compound; space group; case; method; remark; change in work of separation per Ge solute atom vs. the undoped crystal, without surface relaxation [eV]; critical stress σ_c for rigid cleavage, estimated at the r²SCAN peak-stress opening [GPa]; relative shift of the maximum traction from the pure-crystal value, estimated at the opening of maximum traction in r2SCAN [%]
aluminum nitride; P6₃mc, hexagonal; decohesion at a (101̄0) layer of germanium atoms substituting for aluminum, hexagonal wurtzite, germanium sheet concentration 1.62 atoms per nm² or 1 for every 4 primitive 2D cells, uncharged cell, split between atomic planes spaced 1.79 Å, each surface exposing both Al and N; PBEsol on rescaled r2SCAN geometries; not checked against measurements; -2.49; 37.3; -11.3